Computed values

crystal, symmetry, theory, absorption of a small sphere in water (400 to 700 nm) [μm²/μm³], absorption of a small sphere in water (700 to 1350 nm) [μm²/μm³]
Ti5CoNi4, P4/mmm, r²SCAN, 11, 7.9
Hf2Zr3Ni2, C2/m, r²SCAN, 15, 4.3